Simulation summary

Ra2P (space group R-3m, no. 166) by r2SCAN+D4 => computed band gap 0.00 eV
MgBe4Se2S3 (space group Imm2) by DFT-HSE06 => computed band gap 3.54 eV
WSnNaCs4O3F9 (space group R3m, no. 160) by DFT-HSE06 => computed band gap 5.33 eV
SiS (space group Cmcm, no. 63) by DFT-HSE06 => computed band gap 0.75 eV
V5Nb3O20 (space group P4, no. 75) by DFT-HSE06 => computed band gap 2.86 eV
ScS2 (space group P-1, no. 2) by DFT-r2SCAN => computed band gap 1.77 eV
Hg2V9B16 (space group Immm, no. 71) by DFT-r2SCAN => computed band gap 0.00 eV
La6Sc4Ga3Al2BO24 (space group I-42d) by DFT-HSE06 => computed band gap 4.68 eV
Ga4Cu3PS6 (space group R3, no. 146) by DFT-HSE06 => computed band gap 2.27 eV
Na2KGe3S6 (space group P-1, no. 2) by DFT-HSE06 => computed band gap 2.78 eV
ScBeB3O7 (space group C222_1, no. 20) by DFT-HSE06 => computed band gap 6.24 eV
Li3SbAs2O9 (space group P-3) by DD-r2SCANH with spin-orbit coupling => computed band gap 6.74 eV